Relaxed structures from a DFT study of the reaction Si2Cl6* → 2 SiCl3* on Si-terminated C54-TiSi2(111) precovered with 5.1 I per nm²

They can include metastable forms and reference structures, such as a clean host or a free molecule. Learned potentials proposed many of the starting structures, and made any amorphous part.

A slab (I7Si48Ti24), relaxed in rev-vdW-DF2 with the first 30 atoms held:
79
Lattice="11.8869 0 0 -3.2621 11.4608 0 0 0 27.5" pbc="T T F"
Si 0.07 2.651 6
Si 6.014 2.651 6
Si 2.945 6.471 6
Si 8.889 6.471 6
Si -0.123 10.292 6
Si 5.82 10.292 6
Si 3.042 1.896 6.934
Si 8.986 1.896 6.934
Si -0.026 5.716 6.934
Si 5.917 5.716 6.934
Si 2.849 9.536 6.934
Si 8.792 9.536 6.934
Ti 5.072 0.384 7.256
Ti 11.016 0.384 7.256
Ti 2.004 4.204 7.256
Ti 7.947 4.204 7.256
Ti -1.065 8.024 7.256
Ti 4.879 8.024 7.256
Ti -0.968 3.448 8.19
Ti 4.975 3.448 8.19
Ti 1.907 7.269 8.19
Ti 7.85 7.269 8.19
Ti -1.162 11.089 8.19
Ti 4.782 11.089 8.19
Si 1.062 1.936 8.512
Si 7.005 1.936 8.512
Si 3.937 5.757 8.512
Si 9.88 5.757 8.512
Si 0.868 9.577 8.512
Si 6.812 9.577 8.512
Si 3.95 1.221 9.441
Si 6.849 5.029 9.436
Si 0.905 5.059 9.436
Si 3.747 8.84 9.437
Si -2.163 8.861 9.447
Si 9.926 1.207 9.452
Si 2.884 3.485 9.742
Si 8.855 3.454 9.719
Si -0.158 7.294 9.722
Si 5.753 7.286 9.724
Si 2.703 11.104 9.727
Si 8.66 11.11 9.733
Si -0.042 2.699 10.511
Si 5.907 2.679 10.481
Si 8.776 6.539 10.502
Si -0.253 10.331 10.504
Si 5.687 10.321 10.492
Si 2.873 6.491 10.646
Ti 7.929 1.142 11.105
Ti 1.981 1.162 11.134
Ti -1.103 4.988 11.101
Ti 4.925 4.952 11.107
Ti 1.778 8.791 11.118
Ti 7.724 8.82 11.11
Ti -1.197 8.094 11.947
Ti 5.007 0.421 11.981
Ti 10.896 0.43 11.963
Ti 7.88 4.243 11.96
Ti 1.949 4.303 12.028
Ti 4.747 7.98 12.003
Si 0.749 6.524 12.137
Si 9.788 2.699 12.181
Si -2.327 10.371 12.211
Si 3.867 2.703 12.276
Si 6.771 6.517 12.276
Si 3.67 10.318 12.295
Si 6.198 2.561 12.831
Si -0.023 10.294 12.847
Si 0.215 2.637 12.852
Si 9.123 6.282 12.852
Si 5.983 10.156 12.853
Si 2.759 6.895 13.255
I 3.039 3.661 14.691
I 5.839 7.283 14.705
I 2.594 11.225 14.755
I 7.617 3.559 14.872
I -1.711 7.485 14.876
I 7.218 11.333 14.914
I 2.106 7.335 15.69
